Compound, Symmetry, System, Method, Effective mass m* of electrons along the axis of smallest mass from the HSE06 hybrid functional [mₑ], Effective mass m* of electrons along the axis of largest mass from the HSE06 hybrid functional [mₑ], "Assured m*_DOS,e (HSE06) [mₑ]", "N_v*K* (electrons, HSE06)", Assured electron complexity factor (HSE06), Smallest HSE06-calculated vertical energy difference between the electron band and the next band near the CB edge [eV]
orthorhombic Ga2AlAs3, Imm2, carriers: electrons, HSE06, 0.09, 0.10, 0.09, 0.9, 0.9, 1.05